Calculated properties

CaHf3Lu2N6 in #12 | r²SCAN | magnetic moment: 0.0 μ_B/atom
BaInLaO6Ti in #146 | r²SCAN | magnetic moment: 0.0 μ_B/atom
MgSiN in P-3m1 | r²SCAN | magnetic moment: 0.0 μ_B/atom
SeTeY2 in #160 | GGA-PBEsol | magnetic moment: 0.0 μ_B/atom
o-FeLuO3 | r2SCAN+U | magnetic moment: 0.0 μ_B/atom [lab value: saturation moment per atom = 0.0108 μB (orthoferrite, in a saturating field, weak ferromagnetic moment of canted antiferromagnet)]
MgS2Sn in #166 | HSE06+D3 | magnetic moment: 0.0 μ_B/atom
Ba3MgO8Si2 in #203 | r²SCAN | magnetic moment: 0.0 μ_B/atom
PdRuTe4 in #14 | r2SCAN+rVV10 | magnetic moment: 0.0 μ_B/atom
Au2Se4SnSr in #20 | r²SCAN | magnetic moment: 0.0 μ_B/atom
HfMgTe3 in #148 | r2SCAN+rVV10 | magnetic moment: 0.0 μ_B/atom
Bi2CaO4 in #12 | r2SCAN+U | magnetic moment: 0.0 μ_B/atom
GeTi2 in #129 | r²SCAN | magnetic moment: 0.0 μ_B/atom
Pd3S2 in #155 | r²SCAN | magnetic moment: 0.0 μ_B/atom
Ti6TaZn3Ga18 in P4mm | r²SCAN | magnetic moment: 0.0 μ_B/atom
PbSe3Te in #161 | r2SCAN+rVV10 | magnetic moment: 0.0 μ_B/atom
Br3V in #70 | r2SCAN+rVV10 | magnetic moment: 0.0 μ_B/atom
B6LiNa2Si2 in #164 | r²SCAN | magnetic moment: 0.0 μ_B/atom
rhombohedral LiNbO3 in #161 | r²SCAN | magnetic moment: 0.0 μ_B/atom
Rh2S3 in #60 | r2SCAN+rVV10 | magnetic moment: 0.0 μ_B/atom
Ba2ThTiO6 in R-3 | r²SCAN | magnetic moment: 0.0 μ_B/atom
La3O24ThW6 in #2 | HSE | magnetic moment: 0.0 μ_B/atom
WIr4Bi in I4/mmm | r²SCAN | magnetic moment: 0.0 μ_B/atom
MnTi3O8 in C2/m | HSE (remark: the magnetic order is undecided) | magnetic moment: 0.2 μ_B/atom
CuGa5S8 in #111 | r2SCAN+rVV10 | magnetic moment: 0.0 μ_B/atom
RbAgTe in P-1 | r2SCAN+rVV10 | magnetic moment: 0.0 μ_B/atom
N12Ni11SnZr36 in #25 | r²SCAN | magnetic moment: 0.0 μ_B/atom
La2NaTh3 in #164 | r²SCAN | magnetic moment: 0.0 μ_B/atom
B8ClN3Sc8 in #160 | r²SCAN | magnetic moment: 0.0 μ_B/atom
O6ScZr5 in #174 | r²SCAN | magnetic moment: 0.0 μ_B/atom
GeLi10Se12Si4Te4Zn in #5 | r2SCAN+rVV10 | magnetic moment: 0.0 μ_B/atom
O3STi2 in #129 | r2SCAN+rVV10 | magnetic moment: 0.0 μ_B/atom
Nd2O7Si2 in #2 | HSE (remark: 4f moments left out) | magnetic moment: 0.0 μ_B/atom